Calculated properties

Compound, System, Theory, Remark, Elastic stiffness C11 [GPa], Elastic stiffness C22 [GPa], Elastic stiffness C33 [GPa], Elastic stiffness C23 [GPa], Elastic stiffness C13 [GPa], Elastic stiffness C12 [GPa]
"cation–anion codoped Pca2₁ ZrO2 (Al on 3.12% of cation sites, H on 1.56% of anion sites)", "no applied stress, random alloy modelled by one Zr31AlO63H SQS, single-domain, axis convention: 1 the longest axis, 3 parallel to P on the fluorite-referenced branch", HSE06, not checked against measurements, 335, 393, 386, 128, 96, 128
polar orthorhombic (Pca21) ZrO2 with Zn on 3.12% of the cation sites and compensating vacancies on 1.56% of the O sites, "(001) film at +2% biaxial strain, one quasi-random Zr31ZnO63 cell, single domain, axis 1 the long one and 3 along the polarization as counted from fluorite", r2SCAN, not checked against measurements, 206, 343, 344, 107, 61, 56
polar Pca2₁ phase of Hf0.75Zr0.25O2 with 6.25 cat.% Si, "no applied stress, random alloy modelled by one Hf23Zr7Si2O64 SQS, single-domain, axis convention: 1 the longest axis, 3 parallel to P on the fluorite-referenced branch", HSE06, not checked against measurements, 205, 386, 352, 126, 26, 98
polar o-Hf0.5Zr0.5O2 co-doped on the cation sublattice with Y (6.25%) and P (6.25%), "no applied stress, random alloy modelled by one Hf14Zr14Y2P2O64 SQS, single-domain, axis convention: 1 the longest axis, 3 parallel to P on the fluorite-referenced branch", r²SCAN+rVV10, not checked against measurements, 302, 325, 332, 131, 112, 123
polar o-Hf0.5Zr0.5O2 co-doped on the cation sublattice with Ca (3.12%) and Ta (6.25%), "no applied stress, random alloy modelled by one Zr15Hf14Ta2CaO64 SQS, single-domain, axis convention: 1 the longest axis, 3 parallel to P on the fluorite-referenced branch", r2SCAN, not checked against measurements, 357, 392, 385, 127, 104, 137
polar Pca2₁ phase of Hf0.75Zr0.25O2 with 6.25 cat.% Ge, "no applied stress, random alloy modelled by one Hf23Zr7Ge2O64 SQS, single-domain, axis convention: 1 the longest axis, 3 parallel to P on the fluorite-referenced branch", r2SCAN, not checked against measurements, 276, 388, 389, 132, 76, 109
ZrO2 (polar orthorhombic Pca2₁) doped with Nd on 6.25% of the cation sublattice and charge-balanced by vacancies on 1.56% of O sites, "(001) thin film under -2% epitaxial strain, equal biaxial, one Zr30Nd2O63 SQS supercell, single-domain, Cartesian 1 along the longest lattice vector of the polar cell, 3 along +P with fluorite as the zero of polarization", PBEsol, not checked against measurements, 393, 352, 376, 135, 133, 178
Hf0.25Zr0.75O2 (polar orthorhombic Pca2₁) doped with La on 12.5% of the cation sublattice and charge-balanced by vacancies on 3.12% of O sites, "no applied stress, random alloy modelled by one Zr21Hf7La4O62 SQS, single-domain, axis convention: 1 the longest axis, 3 parallel to P on the fluorite-referenced branch", r2SCAN, not checked against measurements; the polar phase is strongly distorted, 274, 367, 355, 128, 89, 111